DFT results

formula, system, method, remark, result
aqueous cleavage of the Si-O bond of Si(OH)-O at a bridgehead of the cage Si(OSiH2O)3SiH (a cluster model of SiO2) by water, "extra explicit H2O: 3, medium: pure water, mechanism: associative", r²SCAN-D4/SMD//B3LYP-D4, this method missed its lab check, "overall free-energy barrier ΔG‡ (25 °C, largest climb from the reactants or any earlier minimum) 79.3 kJ/mol; base-10 logarithm of the per-bond Eyring rate (s⁻¹) in neat water at 25 °C -1.1"
"hydroxylated α-cristobalite SiO₂(101) (single silanols, 4.9 OH/nm²)", "C atom (in C2H8GaHfO3; bonded to 3 H and Ga; one of 2 alike) of the adsorbed product of the step Hf-O-H* + GaMe3 → Hf-O-GaMe2* + CH4 (earlier: HfCl4 binds at O-H and loses Cl as HCl, then H2O replaces the grafted group's Cl with OH, releasing HCl (three times)), adsorption density 0.61 nm⁻²", PBEsol ΔSCF on r²SCAN+rVV10 geometries, "its lab check passed, but had no case like this; the product may have lower forms", "C 1s core ionization energy (relative to the vacuum level of the surface with no adsorbate, calibrated using one experimental peak) 289.31 eV"
beta-trisilicon tetranitride, "Ge replacing N (Ge_N), charge +3, on the N site with 3 Si at 1.73 to 1.74 Å, atom: Si with 3 N at 1.71 to 1.75 Å, 1.7 Å from the defect", HSE06 ΔSCF on r²SCAN geometries, such values missed their lab check; the frozen core may make Si's shifts 10 to 20% too large, ΔE_B(Si 2p) relative to the perfect crystal 0.97 eV
a free-standing (100) film of 6 cation layers cut from non-polar orthorhombic (Pbcn) Hf0.5Zr0.5O2, "indexed on a 4.9 × 5.7 × 5.2 Å cell, Hf and Zr in alternate planes, with 1 H2O taken up on each face per 30 Å² cell", HSE06 on r²SCAN+rVV10 geometries, not checked against measurements, "ΔE vs. bulk m-phase (P21/c) and free H₂O at 0 K 366.0 meV per cation; bulk energy difference ΔE, parent phase minus monoclinic (P21/c) phase 84.1 meV per cation"